First-principles data

- Cs1 In1 Te2 (I$\bar{4}$m2, no. 119): evGW0@r2SCAN computed energy gap 1.9 eV; vs measured: Cs1 In1 Te2 (I4/mcm): band gap 2.16 eV
- Hf4 Ni1 (I4/m, no. 87), external pressure of 6 GPa: r²SCAN computed energy gap 0.0 eV
- Ag1 Pt1 Zr1 (I4mm, no. 107): LDA computed energy gap 0.0 eV
- V2Au (C2/m), -0.8% uniaxial strain along [001]: optB86b-vdW computed energy gap 0.0 eV
- CaCuAl4Ge2 (R-3m): GGA-PBEsol computed energy gap 0.0 eV
- Al2 N2 Ta1 Ti3 (P3m1, no. 156): HSE computed energy gap 0.0 eV
- AlLuY2S6 (R3), on the lattice of Y2ScAlS6: r²SCAN computed energy gap 2.6 eV
- Cs2 Se4 Tl1 V1 (I$\bar{4}$2m, no. 121), -2.25% axial strain along [110] at fixed cross-section: LDA computed energy gap 1.3 eV
- Se2 Sn1 Ta1 (P$\bar{6}$m2, no. 187), uniaxial strain ε = -1.5% along [1$\bar{1}$00]: r²SCAN computed energy gap 0.0 eV
- Ga1 In1 N4 Sc2 (R3m, no. 160): HSE computed energy gap 2.1 eV
- Hf1 N2 S1 Ti1 (I4mm, no. 107): HSE computed energy gap 1.7 eV
- Si2 Sn3 (Imm2, no. 44), uniaxial strain ε = -0.5% along [010]: GGA-PBEsol computed energy gap 0.0 eV
- F6 Mn1 Ti1 (P$\bar{1}$, no. 2): GW (G₀W₀@r2SCAN) computed energy gap 4.6 eV
- Pt1 Ru1 Si2 Zr2 (Pmn2$_{1}$, no. 31): GGA-PBEsol computed energy gap 0.0 eV
- Hg2 S2 Te3 Zn3 (Imm2, no. 44): HSE12+SOC computed energy gap 0.8 eV
- Ga2 Ge1 Se1 (I$\bar{4}$2d, no. 122), external pressure of 2 GPa: HSE computed energy gap 1.3 eV
- Be1 Ca1 F4 (I4$_{1}$/a, no. 88), sheared by +1.8% between the [110] and [001] axes: AM05 computed energy gap 8.2 eV
- CaAgGa3 (I-4m2), on the lattice of CaMgGa3: HSE computed energy gap 0.0 eV
- C3 Zn2 (C2/m, no. 12): CAM-B3LYP (remark: doubtful) computed energy gap 4.1 eV
- Ti2CoSi (F-43m), on the lattice of Ti2CoGa: HSE (remark: doubtful) computed energy gap 0.6 eV
- TaW2CN2 (Amm2): HSE computed energy gap 0.0 eV
- Ag2 Au4 Ba1 Sr1 Zn4 (C2/m, no. 12), external pressure of 6 GPa: BEEF-vdW computed energy gap 0.0 eV
- low cristobalite (SiO$_{2}$), +3% axial strain along [001] at fixed cross-section: AM05 computed energy gap 5.7 eV; vs measured: unstrained SiO2 (amorphous, fused silica): band gap 9.0 eV (298 K)
- Al1 Fe2 Zr2 (Immm, no. 71), uniaxial strain ε = +3% along [100]: HSE computed energy gap 0.0 eV
- InPO4 (Cmmm), +3.6% shear strain between [010] and [100]: HSE computed energy gap 3.2 eV; vs measured: unstrained InPO4 (orthorhombic, Cmcm): band gap 4.5 eV
- O1 Ta1 (P4/nmm, no. 129), at the lattice parameters of VO: r²SCAN computed energy gap 0.0 eV
- Be1 Hg3 S2 Se2 (Fmm2, no. 42), under biaxial strain of +2% in the (001) plane: HSE computed energy gap 1.1 eV
- Cd2 Mg1 O5 Zn2 (R3m, no. 160), under biaxial strain of +2% in the (10$\bar{1}$0) plane: optPBE-vdW computed energy gap 0.3 eV
- Ge1 N8 Si5 (F$\bar{4}$3m, no. 216), uniaxial strain ε = +0.8% along [111]: HSE computed energy gap 4.8 eV
- As2 S2 Se1 (R$\bar{3}$m, no. 166), at the lattice parameters of Sb$_{2}$S$_{2}$Se: HSE06+D3 computed energy gap 0.8 eV; vs measured: unstrained As2 S2 Se1 (amorphous): optical gap 1.79 eV (298 K, photon energy where absorption coefficient is about 8 cm-1, optical transmission)
- B1 Ga1 N1 P1 (Pmc2$_{1}$, no. 26), at the lattice parameters of AlBNP: LDA computed energy gap 0.0 eV
- Ag1 Sb1 Sr1 (P6$_{3}$/mmc, no. 194): PBE0 (remark: doubtful) computed energy gap 1.2 eV